Calculated properties

According to MACE-MPA-0 (machine-learned potential), IrCrNb2 (P4/mmm) has an average volume per atom of 16 Å3/atom.